Calculated properties

Crystal  Case  Theory  Remark  System potential energy measured from that of the unperturbed target and the free projectile [eV]
initially clean Si(100)-p(2×2) buckled-dimer surface with F at a coverage of 13.5 × 10¹⁴ cm⁻²  one impact of a neutral 5 eV Cl atom, incident along the normal, aimed at a point 0.1 Å from the highest Si atom, on a line that passes 1.30 Å from F 0.8 Å above the top and 1.50 Å from F 0.6 Å above the top, slab at 0 K, at the moment of the greatest force on the projectile  PBEsol on r2SCAN geometries  not checked against measurements; one trajectory, not a mean  1.03
amorphous SiO₂ bearing F, in a rearranged configuration  one impact of a neutral 50 eV Ar atom, incident at 30° from the normal, on a line that passes 1.24 Å from O 2.6 Å below the top and 1.90 Å from Si 4.0 Å below the top, slab at 0 K, at the moment of the greatest force on the projectile  r2SCAN+rVV10 on r2SCAN geometries  not checked against measurements; one trajectory, not a mean; a learned potential made the glass  7.65
rearranged a-Si₃N₄ + F + NH system  one impact of a neutral 5 eV H atom, incident along the normal, aimed at a point 0.1 Å from the highest Si atom, on a line that passes 0.69 Å from F 0.6 Å above the top and 0.10 Å from Si 0.8 Å below the top, slab at 0 K, at the moment of the greatest force on the projectile  r2SCAN  not checked against measurements; one trajectory, not a mean; a learned potential made the glass  3.85
GaN(0001) with an Cl to top-Ga ratio of 3:4  one impact of a neutral 35 eV Ar atom, incident along the normal, aimed at a point 0.1 Å from the middle of the widest gap between the top atoms, on a line that passes 0.89 Å from Ga 0.1 Å below the top and 0.96 Å from N 0.7 Å below the top, slab at 0 K, at the moment of the greatest force on the projectile  PBEsol on r2SCAN geometries  not checked against measurements; one trajectory, not a mean  15.24
fluorinated monoclinic HfO2(-111), with 18.3 F per nm², after 2.3 exchanges per nm² of O for 2 F  one impact of a neutral 25 eV Ar atom, incident along the normal, on a line that passes 1.32 Å from F 1.0 Å above the top and 0.56 Å from Hf 0.5 Å below the top, slab at 0 K, at the moment of the greatest force on the projectile  r2SCAN+rVV10 on r2SCAN geometries  not checked against measurements; one trajectory, not a mean  11.10
clean (0001) surface of ruthenium  one impact of a neutral 25 eV Ar atom, incident along the normal, on a line that passes 0.77 Å from Ru at the top and 1.30 Å from Ru 2.0 Å below the top, slab at 0 K, at the moment of the greatest force on the projectile  PBEsol on r2SCAN geometries  not checked against measurements; one trajectory, not a mean  14.80